DFT results

| formula | symmetry | system | theory | result |
|---|---|---|---|---|
| CoAsTe | No. 198 | (001) slab, d_slab = 11.8 Å | HISS | theoretical band gap 1.18 eV |
| HfTaTi2Se8 | Cm | sheet, 1 layer | r²SCAN+SOC | density of states within about 0.2 eV of the Fermi level 0.395 states/eV per atom |
| AlB2-type scandium diboride | No. 191 | Pb replacing Sc, substitution level 1/8 | BEEF-vdW | substitution energy 6.08 eV |
| Ba5Ga | P4/mmm | - | LDA | theoretical band gap 0.00 eV |
| MnBi2S4 | I41/amd | Cd substituting for Bi, 1 in 8 | HSE06 | theoretical widest gap near the Fermi level 2.013 eV; theoretical gap between filled and empty levels 0.000 eV |
| Ga₂Al₁₀AsP₇Sb₄ | No. 8 | - | PBEsol | mean distance from As to its 4 nearest neighbours 2.475 Å; mean distance from P to its 4 nearest neighbours 2.416 Å |
| Ga2AlSb3 | Cm | neutral Sb vacancy (next to 1 Al and 3 Ga), 36-atom cell | HSE06 | theoretical gap between filled and empty levels 0.000 eV |
| Hf₃Zr₃RuS | No. 1 | - | r2SCAN | volume 20.6 Å³ per atom |